r2SCAN gives AgIn4(001) (I4/m) (d_slab = 9.8 Å) (remark: doubtful: the cells may differ in a second way, such as a distortion that only some of them made, so their differences needn't come from the stated change) an electron work function of 4.01 eV. r2SCAN+D3(BJ) predicts that Y2PtGa2(010) (C2/m) (d_slab = 6.4 Å) has a surface energy per unit area of 1.78 J/m². r2SCAN gives Ir4Rh5Ni(110) (P4/mmm) (d_slab = 5.7 Å) an electron work function of 5.13 eV. PET-MAD-S 1.6 (machine-learned potential) gives Hf7ZrSi2C4 (Cm) a polycrystalline transverse sound velocity of 3.186 km/s and a ΘD (elastic) of 422.3 K.